Cl-terminated Si0.5Ge0.5(100)-(2×1) with one Cl per dimer atom, etch step (*Si)SiCl3 → *SiCl + SiCl2(g) (SiCl2 leaving; once the site has reacted with 2 Cl2), at the Si that starts bonded to Cl at 2.05, Cl at 2.05, Cl at 2.06 and Si at 2.46 Å, whose 2.06 Å bond breaks, whose 2.46 Å bond breaks, 1.22 nm² cell by HSE06-D3(BJ)//r²SCAN+rVV10 with a ωB97M-V cluster correction (remark: r2SCAN+rVV10 missed its lab check on barriers; includes the strain of a crowded layer; one random arrangement of the alloy) -> activation barrier 0.77 eV, overall barrier (largest rise from any state to a later one, desorption included) 0.90 eV
α-cristobalite SiO2(101) slab with 4.9 single Si–OH groups per square nanometer of surface, reaction O-Ga(NMe2)2* + H2O → O-Ga(NMe2)(OH)* + HNMe2 (co-reactant's ligand exchange; following O-H* + Ga(NMe2)3 → O-Ga(NMe2)2* + HNMe2; the grafted Ga is bonded to one O and one OH of the surface), 1.63 nm² cell by HSE06-D3(BJ)//r²SCAN+rVV10 with a ωB97M-V cluster correction (remark: r2SCAN+rVV10 missed its lab check on barriers; a barrierless path may exist) -> activation barrier (from the adsorbed state) 0.30 eV, transition-state energy (relative to the separated reactants) -0.56 eV, reverse barrier (from the adsorbed products) 0.89 eV, overall barrier (largest rise from any state to a later one, desorption included) 1.24 eV
hydroxylated monoclinic HfO2(-111), with 2.3 terminal OH and 2.3 bridging OH per nm², reaction O-SiH(NMe2)2* + H2O → O-SiH(NMe2)(OH)* + HNMe2 (co-reactant's ligand exchange; following O-H* + SiH(NMe2)3 → O-SiH(NMe2)2* + HNMe2; the grafted Si is bonded to one O of the surface), 1.31 nm² cell by r²SCAN+rVV10 (remark: this method missed its lab check on barriers; a higher saddle may lie on the way; the barrier may be largely the molecule's release from another site) -> activation barrier (from the adsorbed state) 1.05 eV, transition-state energy (relative to the separated reactants) -0.37 eV
AlN(10-10) with every surface Al capped by one NH2 and every surface N by one H, reaction N-H* + Ti(NMe2)4 → N-Ti(NMe2)3* + HNMe2 (first ligand exchange), 0.93 nm² cell by HSE06-D3(BJ)//r²SCAN+rVV10 (remark: r2SCAN+rVV10 missed its lab check on barriers; other bonds change too) -> activation barrier (from the adsorbed state) 0.61 eV, transition-state energy (relative to the separated reactants) -0.36 eV, reverse barrier (from an intermediate) 0.31 eV
otherwise clean GaP(110), reaction SiH3* → SiH2* + H* (decomposition of an adsorbed fragment; the group's H moves to a surface Ga atom that is two bonds from its site, and its Si atom bonds to a surface P atom that is three or more bonds from its site) at two bonded surface atoms (Ga-SiH3 and P-H), 1.25 nm² cell by HSE06-D3(BJ)//r²SCAN+rVV10 (remark: r2SCAN+rVV10 missed its lab check on barriers) -> activation barrier 0.87 eV, reverse barrier 0.94 eV
fluorinated wurtzite ZnO(10-10), with 11.9 F per nm², ligand transfer F* + Hhfac → hfac* + HF, which hands hfac to a top Zn atom (originally bonded to 4 F and 1 O), 1.34 nm² cell by ωB97M-V//r²SCAN+rVV10 (remark: r2SCAN+rVV10 missed its lab check on barriers; a lower path may exist; the saddle may be that of another motion; the surface is metastable, as it has a lower form) -> activation barrier (from the adsorbed state) 0.48 eV, transition-state energy (relative to the separated reactants) -0.45 eV, reverse barrier (from the adsorbed products) 0.21 eV
fluorinated α-Al2O3(0001), with 15.3 F per nm², ligand transfer F* + SiCl4 → Cl* + SiFCl3, which hands Cl to a top Al atom (originally bonded to 3 O and 3 F; already with 2 Cl in place of as many F), 1.37 nm² cell by HSE06-D3(BJ)//r²SCAN+rVV10 (remark: r2SCAN+rVV10 missed its lab check on barriers; a higher saddle may lie on the way; a lower path may exist; a surface atom is also pulled from its site) -> activation barrier (from the adsorbed state) 2.85 eV, transition-state energy (relative to the separated reactants) 2.37 eV, reverse barrier (from the adsorbed products) 1.11 eV, overall barrier (largest rise from any state to a later one, desorption included) 2.85 eV
β-Si3N4(0001) with a mixed termination of 6.0 NH2 nm⁻² and 6.0 NH nm⁻², etch step (*N)2(*NH)SiCl + HF(g) → (*N)2SiClF···*NH2 (HF adding across the Si-N back bond (to *NH)), 1.50 nm² cell by RPBE//r²SCAN+rVV10 (remark: r2SCAN+rVV10 missed its lab check on barriers; a higher saddle may lie on the way) -> activation barrier (from the adsorbed state) 1.87 eV
bare monoclinic WO3(001), reaction MeOH → OMe* + H* (dissociative adsorption), 1.08 nm² cell by rev-vdW-DF2//r²SCAN+rVV10 (remark: r2SCAN+rVV10 missed its lab check on barriers; the saddle may be that of another motion) -> activation barrier (from the adsorbed state) 1.15 eV, transition-state energy (relative to the separated reactants) -0.04 eV, reverse barrier 0.02 eV
hydroxylated rutile SnO2(110), with 4.7 terminal OH and 4.7 bridging OH per nm², reaction O-H* + Si2Cl6 → O-Si(SiCl3)Cl2* + HCl (first ligand exchange; SiCl3 = trichlorosilyl), 1.29 nm² cell by HSE06-D3(BJ)//r²SCAN+rVV10 (remark: r2SCAN+rVV10 missed its lab check on barriers; a barrierless path may exist; sensitive to the slab's thickness) -> activation barrier (from the adsorbed state) 0.34 eV, transition-state energy (relative to the separated reactants) -0.31 eV, reverse barrier (from the adsorbed products) 0.60 eV, overall barrier (largest rise from any state to a later one, desorption included) 0.34 eV
(111) surface of silicon with one H atop every top-layer Si atom, etch step Br2(g) → Br (on a further H) + Br (on a further Si), with the surface's Si-Si and Si-H parted, which frees HBr, with the surface's Si-H formed (the first reaction of Br2 near the Si-Si back bond of (*Si)2SiBr2; once the site has reacted with 1 HBr), 1.15 nm² cell by RPBE//r²SCAN+rVV10 (remark: r2SCAN+rVV10 missed its lab check on barriers; another bond may react more easily) -> activation barrier (from the adsorbed state) 0.86 eV, transition-state energy (relative to the separated reactants) 0.93 eV, reverse barrier 0.45 eV, overall barrier (largest rise from any state to a later one) 0.93 eV
glassy GeSe, reaction Ge-Ge + CH3OH → Ge-OCH3 + H-Ge of one molecule with one Ge-Ge bond, at one 2.72 Å bond picked as typical, with the attacked Ge bonded to 2 Se and 1 Ge, and the leaving Ge to 2 Se and 2 Ge at angles of 114°, 115° and 127° to the bond by r²SCAN+rVV10 (remark: barely checked against measurements; a learned potential made the glass; probably about 0.2 eV too low, to judge by coupled cluster on molecules) -> activation barrier (from the molecule's lowest state beside the bond) 1.33 eV
Ge(100)-(2×1):SH,H with one SH and one H per dimer and the SH groups aligned along one side of the row, reaction S-H* + ZnEt2 → S-ZnEt* + C2H6 (first ligand exchange), 1.28 nm² cell by ωB97M-V//r²SCAN+rVV10 (remark: r2SCAN+rVV10 missed its lab check on barriers) -> activation barrier (from the adsorbed state) 0.83 eV, transition-state energy (relative to the separated reactants) 0.15 eV, reverse barrier (from the adsorbed products) 2.15 eV, overall barrier (largest rise from any state to a later one, desorption included) 0.83 eV
Ru(10-10) with a terrace F coverage of 9.8 nm⁻², etch step *RuO2 + *F → RuO2F(g) (the Ru is an adatom, and takes F from the terrace), 0.92 nm² cell by r²SCAN+rVV10 (remark: not checked against measurements; r2SCAN+rVV10's magnetism here may be an artefact) -> activation barrier 0.07 eV, reverse barrier (from the adsorbed products) 0.04 eV
β-phase Ga2O3(010) surface after hydroxylation, with areal densities of 5.8 nm⁻² for terminal OH and 5.8 nm⁻² for bridging OH, reaction O-GaCl2* + H2O → O-GaCl(OH)* + HCl (co-reactant's ligand exchange; following O-H* + GaCl3 → O-GaCl2* + HCl; the grafted Ga is bonded to one O and two OH of the surface), 1.37 nm² cell by r²SCAN+rVV10 (remark: this method missed its lab check on barriers; the barrier may be largely the molecule's release from another site; the saddle may be that of another motion) -> activation barrier (from the adsorbed state) 1.27 eV, transition-state energy (relative to the separated reactants) 0.32 eV, reverse barrier (from the adsorbed products) 0.54 eV
glassy TiSi2O6, reaction Si-O + H2O → Si-OH + H-O of one molecule with one Si-O bond, at one 1.61 Å bond picked for a low transition state, with the attacked Si bonded to 4 O, and the leaving O to 1 Si and 2 Ti at angles of 111° and 138° to the bond by r²SCAN on r²SCAN+rVV10 geometries (remark: barely checked against measurements; a learned potential made the glass; other bonds change too; probably about 0.2 eV too low, to judge by coupled cluster on molecules; the search is unsure in glasses with a metal; includes the molecule's move from another atom, where it may react more easily; the attacked bond doesn't fully break) -> activation barrier (from the molecule's lowest state beside the bond) 0.94 eV